* monoclinic hafnium oxide in P2₁/c, no. 14, C replacing O, charge -1, spin 1/2, on the O site with 4 Hf at a mean 2.20 Å, about C1 symmetry, nucleus: Hf with 6 O at 2.04 to 2.27 Å and 1 C at 2.27 Å, 2.27 Å from the atom with the most spin: r2SCAN on HSE06 geometries (remark: this charge is never the stable one) net spin on the atom (in its Voronoi cell) 0.091 electrons
* amorphous phase of Zr₂Al₂O₇, reaction Al-O + NH3 → Al-NH2 + H-O of one molecule with one Al-O bond, scission of one typical 1.78 Å bond, first shell of attacked Al: 5 O, of departing O: 2 Al + 1 Zr, O-centered angles involving this bond 95° and 136°: transition-state theory on r2SCAN+rVV10 (remark: not checked against measurements; a learned potential made the glass; other bonds change too; may be several orders of magnitude too high; the search is unsure in glasses with a metal; the attacked bond doesn't fully break; no tunnelling or back reaction) log10 of the rate constant in s⁻¹ (once the molecule is beside the bond, 25 °C) -1.8
* gaseous WCl5(NMe2): PBE0-D3(BJ) dipole moment 5.37 D, HOMO energy -8.01 eV, calculated HOMO-LUMO gap 3.46 eV, zero-point energy 233.6 kJ/mol, standard entropy at 298 K 503 J/(mol K), harmonic wavenumber of the strongest infrared band 358 cm-1
* copper in Fm3̄m, no. 225, free-standing 1.68 nm diameter [100] nanowire, temperature 300 K, axial current flow, 69 atoms in the 1D unit cell: PBEsol on rescaled r2SCAN geometries (remark: not checked against measurements; the k-mesh may miscount a channel) ballistic conductance 26.9 G₀, ballistic conductance per cross-sectional area 0.953 ×10¹⁵ S/m², ratio to the bulk's ballistic conductance per area 0.853, ratio to the bulk's conductivity (at the same constant relaxation time) 0.673
* reaction OsOCl(g) + e⁻ → OsCl⁻(g) + O(g): ωB97M-V//ωB97X-D3(BJ) (remark: not checked against measurements) thermochemical threshold energy at 0 K 4.12 eV
* Ga₂O₃ (amorphous), O atom (bonded to 4 Ga; 3.06 Å from the defect) at interstitial H (charge -1; as H on metal; nearest metals Ga at 1.6 Å, Ga at 2.1 Å, Ga at 2.8 Å, Ga at 2.8 Å and Ga at 3.5 Å): HSE06 on r2SCAN geometries (remark: such values missed their lab check; a learned potential made the glass; usually not the lowest form at this charge) quadrupole coupling C_Q of ¹⁷O 2.35 MHz
* AlN(0001) with 0.75 ML NH₂ and 0.25 ML NH₃ on the surface Al atoms, after the reaction N-H* + MoOCl₄ → N-MoOCl₃* + HCl, reaction MoOCl3* + H2 → MoHCl3(OH)*, 1.00 nm² slab cell, gas phase at 10 Pa: transition-state theory on optB88-vdW//r2SCAN+rVV10 (remark: not checked against measurements; the polar slab has an unscreened field; the precursor's own reaction is doubtful; the reference surface relaxed to a lower form; with estimated vibrations) log10 of the rate constant of the reaction from the adsorbed state in s⁻¹ (250 °C) -9.4
* amorphous InGaZnO₄ generated with a cooling rate of 270 K/ps, Zn atom (bonded to 4 O; 2.33 Å from the defect) at interstitial H (charge +1; as a hydroxyl; nearest metals Zn at 2.3 Å, In at 2.5 Å, Zn at 2.8 Å, In at 2.9 Å and Zn at 3.1 Å): HSE06 on r2SCAN geometries (remark: such values missed their lab check; a learned potential made the glass) quadrupole coupling C_Q of ⁶⁷Zn 19.9 MHz